Calculated properties

orthorhombic Fe$_2$InB$_2$ (space group Cmmm, no. 65) | GGA-PBEsol (remark: not the ground state) | bulk modulus 189 GPa
tetragonal ScTaO$_4$ (space group I$\bar{4}$m2, no. 119) | GGA-PBEsol | bulk modulus 177 GPa
monoclinic V$_3$CoIr$_2$ (space group C2/m, no. 12) | GGA-PBEsol | bulk modulus 280 GPa
trigonal CaMgRh$_2$Ge$_2$ (space group P$\bar{3}$m1, no. 164) | PET-OMat-S (machine-learned potential) | bulk modulus 80 GPa